Computed values

HSE06 on r2SCAN+rVV10 geometries predicts that Al/Ta co-substituted Pca2₁ Hf0.5Zr0.5O2 (Al on 12.5% of cation sites, Ta on 12.5% of cation sites) (stress-free, one Hf12Zr12Al4Ta4O64 SQS, homogeneous ferroelectric reversal, oxygen shifting across the cation planes via the Pbcm phase) has a theoretical bandgap (at the transition state) of 4.93 eV.